Calculated properties

| Formula | Space group | System | Functional | Remark | Result |
|---|---|---|---|---|---|
| Sr<sub>2</sub>Ca<sub>2</sub>As<sub>2</sub>O | I4/mmm, tetragonal | conduction electrons | r2SCAN+SOC | - | maximum power factor divided by relaxation time at room temperature 2.8 ×10¹⁰ W/(m K² s); maximum power factor divided by relaxation time at 600 K 7.5 ×10¹⁰ W/(m K² s); maximum power factor divided by relaxation time at 900 K 13 ×10¹⁰ W/(m K² s) |
| Li<sub>7</sub>NbO<sub>6</sub> | R3, rhombohedral | conduction electrons | HSE06+SOC | - | maximum power factor divided by relaxation time at room temperature 20 ×10¹⁰ W/(m K² s); maximum power factor divided by relaxation time at 600 K 25 ×10¹⁰ W/(m K² s); maximum power factor divided by relaxation time at 900 K 25 ×10¹⁰ W/(m K² s) |
| RhSbAs | P2<sub>1</sub>/c, monoclinic | hole carriers | HSE06+SOC | - | maximum power factor divided by relaxation time at room temperature 27 ×10¹⁰ W/(m K² s); maximum power factor divided by relaxation time at 600 K 71 ×10¹⁰ W/(m K² s); maximum power factor divided by relaxation time at 900 K 100 ×10¹⁰ W/(m K² s) |
| NbRhGe | Pnma, orthorhombic | hole carriers | r2SCAN+SOC | The undoped crystal's own electrons and holes change the coefficient by 10 μV/K or more up to 10²¹ per cm³ at 300 K, up to 10²¹ at 600 K and up to 10²¹ at 900 K, and the second set's often at heavier doping and lower temperature too. Those values hang on the overlap, and on giving electrons and holes the same relaxation time. HSE06 gives these bands no gap | maximum power factor divided by relaxation time at room temperature 2.0 ×10¹⁰ W/(m K² s); maximum power factor divided by relaxation time at 600 K 4.9 ×10¹⁰ W/(m K² s); maximum power factor divided by relaxation time at 900 K 5.7 ×10¹⁰ W/(m K² s) |
| ordered Sb<sub>2</sub>Se<sub>1.5</sub>S<sub>1.5</sub> | P2<sub>1</sub>/m, monoclinic | conduction electrons | r2SCAN+SOC | The undoped crystal's own electrons and holes change the coefficient by 10 μV/K or more up to 10¹⁸ per cm³ at 900 K, and the second set's often at heavier doping and lower temperature too. Those values hang on the gap, and on giving electrons and holes the same relaxation time. r2SCAN usually makes a gap too narrow. HSE06 gives these bands a gap of 1.47 eV | maximum power factor divided by relaxation time at room temperature 7.3 ×10¹⁰ W/(m K² s); maximum power factor divided by relaxation time at 600 K 14 ×10¹⁰ W/(m K² s); maximum power factor divided by relaxation time at 900 K 22 ×10¹⁰ W/(m K² s) |
| cubic SrF<sub>2</sub> | Fm-3m, cubic | hole carriers | HSE06+SOC | - | maximum power factor divided by relaxation time at room temperature 60 ×10¹⁰ W/(m K² s); maximum power factor divided by relaxation time at 600 K 70 ×10¹⁰ W/(m K² s); maximum power factor divided by relaxation time at 900 K 71 ×10¹⁰ W/(m K² s) |
| CaSc<sub>2</sub>Te<sub>4</sub> | P2/m, monoclinic | conduction electrons | HSE06+SOC | - | maximum power factor divided by relaxation time at room temperature 7.8 ×10¹⁰ W/(m K² s); maximum power factor divided by relaxation time at 600 K 26 ×10¹⁰ W/(m K² s); maximum power factor divided by relaxation time at 900 K 48 ×10¹⁰ W/(m K² s) |
| β-TeO<sub>2</sub> | - | hole carriers | HSE06+SOC | - | maximum PF/τ at room temperature with a Seebeck coefficient of at least 100 μV/K in magnitude 8.9 ×10¹⁰ W/(m K² s) |
| GeSe | R-3m, rhombohedral | conduction electrons | HSE06+SOC | - | maximum power factor divided by relaxation time at room temperature 15 ×10¹⁰ W/(m K² s); maximum power factor divided by relaxation time at 600 K 39 ×10¹⁰ W/(m K² s); maximum power factor divided by relaxation time at 900 K 79 ×10¹⁰ W/(m K² s) |
| BaZnAsF | P4/nmm, tetragonal | hole carriers | r2SCAN+SOC | The undoped crystal's own electrons and holes change the coefficient by 10 μV/K or more up to 10¹⁸ per cm³ at 600 K and up to 10¹⁹ at 900 K, and the second set's often at heavier doping and lower temperature too. Those values, of which some even have their sign reversed, hang on the gap, and on giving electrons and holes the same relaxation time. r2SCAN usually makes a gap too narrow. HSE06 gives these bands a gap of 0.91 eV | maximum power factor divided by relaxation time at room temperature 9.3 ×10¹⁰ W/(m K² s); maximum power factor divided by relaxation time at 600 K 27 ×10¹⁰ W/(m K² s); maximum power factor divided by relaxation time at 900 K 44 ×10¹⁰ W/(m K² s) |
| Hg(NH<sub>2</sub>)Cl | Pmma, orthorhombic | hole carriers | HSE06+SOC | - | maximum power factor divided by relaxation time at room temperature 14 ×10¹⁰ W/(m K² s); maximum power factor divided by relaxation time at 600 K 32 ×10¹⁰ W/(m K² s); maximum power factor divided by relaxation time at 900 K 48 ×10¹⁰ W/(m K² s) |
| Sr<sub>2</sub>BiSbO<sub>6</sub> | C2/m, monoclinic | conduction electrons | HSE06+SOC | - | maximum PF/τ at room temperature with a Seebeck coefficient of at least 100 μV/K in magnitude 5.4 ×10¹⁰ W/(m K² s); maximum PF/τ at 600 K with a Seebeck coefficient of at least 100 μV/K in magnitude 28 ×10¹⁰ W/(m K² s) |
| La<sub>3</sub>Ga<sub>2</sub>AlO<sub>9</sub> | P-3m1, trigonal | conduction electrons | HSE06+SOC | - | maximum power factor divided by relaxation time at room temperature 5.7 ×10¹⁰ W/(m K² s); maximum power factor divided by relaxation time at 600 K 16 ×10¹⁰ W/(m K² s); maximum power factor divided by relaxation time at 900 K 28 ×10¹⁰ W/(m K² s) |
| YBO<sub>2</sub>Se | Cmc2<sub>1</sub>, orthorhombic | hole carriers | r2SCAN+SOC | - | maximum power factor divided by relaxation time at room temperature 6.8 ×10¹⁰ W/(m K² s); maximum power factor divided by relaxation time at 600 K 12 ×10¹⁰ W/(m K² s); maximum power factor divided by relaxation time at 900 K 17 ×10¹⁰ W/(m K² s) |
| NaAlGe | P4/nmm, tetragonal | conduction electrons | HSE06+SOC | - | maximum power factor divided by relaxation time at room temperature 5.4 ×10¹⁰ W/(m K² s); maximum power factor divided by relaxation time at 600 K 20 ×10¹⁰ W/(m K² s); maximum power factor divided by relaxation time at 900 K 40 ×10¹⁰ W/(m K² s) |
| SrCaZnSb2 | Cmc21 | holes | HSE06+SOC | - | maximum power factor divided by relaxation time at room temperature 2.8 ×10¹⁰ W/(m K² s); maximum power factor divided by relaxation time at 600 K 9.1 ×10¹⁰ W/(m K² s); maximum power factor divided by relaxation time at 900 K 17 ×10¹⁰ W/(m K² s) |